Sc2Bi [I4/mmm] was studied in DFT-HSE06, where its computed band gap Eg equals 0.00 eV.
LiSrBi [Pnma, no. 62] was studied in DFT-PBE, where its mass per unit volume equals 5.72 g/cm³, its formation energy ΔEcp relative to the most competing phases equals -79 meV atom⁻¹ and its cohesive energy Ec equals 2.76 eV atom⁻¹.